Computed values

crystal	symmetry	case	method	result	experiment
ordered Mg0.5Zn0.5Se	P-42_1m	2 + 2 superlattice	MACE-MPA-0+D3(BJ) (machine-learned potential)	cell volume per atom 25.6 Å3/atom	-
rutile TiO2	P42/mnm	-	HSEsol	theoretical E_g 3.35 eV	band gap 3.1 eV (rutile)
B2 MoW	Pm-3m	1 + 1 superlattice	WC	bulk modulus K 308 GPa	-
Al4CoCuTi4	P4mm	2 + 2 superlattice	r²SCAN	theoretical E_g 0.00 eV	-